Simulation summary

r2SCAN on HSE06 geometries run on monoclinic HfO₂ [P2₁/c], Lu_Hf–Ta_Hf pair, charge -1, spin 1/2, about C1 symmetry, nucleus: O with 3 Hf at 2.11 to 2.27 Å and 1 Ta at 2.20 Å, 2.2 Å from the atom with the most spin (remark: the sign means little, as η is near 1) finished: C_Q(¹⁷O) = 1.06 MHz
r2SCAN on HSE06 geometries run on MgO, N_O–Hᵢ pair, charge -1, spin 1/2, about Cs symmetry, nucleus: O with 1 H at 1.98 Å and 6 Mg at 2.05 to 2.19 Å, 1.98 Å from the atom with the most spin (remark: this charge is never the stable one) finished: C_Q(¹⁷O) = -0.12 MHz, Voronoi spin population of the atom = 0.091 electrons
r2SCAN on HSE06 geometries run on rutile GeO2 [P42/mnm], Ga on Ge's site next to Si on Ge's site, charge 0, spin 1/2, about Cs symmetry, nucleus: O with 1 Si at 1.83 Å and 2 Ge at 1.92 Å, 2.51 Å from the atom with the most spin, mean of 2 alike finished: C_Q(¹⁷O) = 6.44 MHz, Voronoi spin population of the atom = 0.068 electrons
r2SCAN on HSE06 geometries run on sapphire (Al₂O₃), Ge_Al–La_Al pair, charge 0, spin 1/2, about C1 symmetry, nucleus: O with 3 Al at 1.84 to 1.96 Å and 1 Ge at 1.94 Å, 1.94 Å from the atom with the most spin (remark: this charge is never the stable one) finished: C_Q(¹⁷O) = 2.41 MHz, Voronoi spin population of the atom = 0.138 electrons
r2SCAN on HSE06 geometries run on monoclinic ZrO2 [P21/c], Ta on Zr's site next to Y on Zr's site, charge +1, spin 1/2, about C1 symmetry, nucleus: O with 3 Zr at 2.03 to 2.18 Å, 2.77 Å from the atom with the most spin finished: C_Q(¹⁷O) = -1.49 MHz, Voronoi spin population of the atom = 0.075 electrons
r2SCAN on HSE06 geometries run on HfSiO₄ [I4₁/amd], Sc_Hf center, charge 0, spin 1/2, about C1 symmetry, nucleus: O with 1 Si at 1.63 Å, 1 Sc at 2.17 Å and 1 Hf at 2.20 Å, 2.62 Å from the atom with the most spin (remark: a lower, rearranged state exists; the sign means little, as η is near 1) finished: C_Q(¹⁷O) = 2.96 MHz
r2SCAN on HSE06 geometries run on HfZrO4 [Pc], F on O's site next to N on O's site, polar orthorhombic phase, Hf and Zr in alternate (001) planes, charge -1, spin 1/2, on the O site with 1 Hf and 2 Zr at a mean 2.11 Å and the O site with 2 Hf and 2 Zr at a mean 2.19 Å, about C1 symmetry, nucleus: O with 2 Zr at 2.01 to 2.20 Å and 1 Hf at 2.08 Å, 2.2 Å from the atom with the most spin finished: C_Q(¹⁷O) = 1.63 MHz, Voronoi spin population of the atom = 0.053 electrons